Computed values

compound & symmetry & system & functional & defect formation energy [eV] \\
\hline
Ba$_{6}$Bi$_{3}$O$_{2}$ & I4/mmm, no. 139 & neutral O interstitial, relative to the pure elements, supercell of 33 atoms & DFT-PBEsol & -2.2 \\